First-principles data

Calculations on a neutral vacant Cl site (site 2 of 3) in monoclinic Hg₂AsCl₂ (No. 12) (supercell size: 40 atoms, reference: pure elements) with DFT (PBEsol) (remark: doubtful: a label or description may not fit the structure that was computed) yield a ΔE_f of 1.52 eV. Calculations on a neutral Ag vacancy (next to 3 P) in Eu2Ag2PAs (P-6m2) (24-atom cell, from the pure elements) with DFT (PBEsol) yield a ΔE_f of 0.06 eV. With SevenNet-0 (machine-learned potential), we obtain for the neutral Cr self-interstitial in rhombohedral TaCr₃S₈ (No. 166) (supercell size: 24 atoms, reference: pure elements) a ΔE_f of -1.54 eV. Calculations on a neutral vacant Au site (14-fold site) in monoclinic BaAu₈Cu₄ (No. 12) (supercell size: 26 atoms, reference: pure elements) with r2SCAN meta-GGA yield a ΔE_f of 0.54 eV.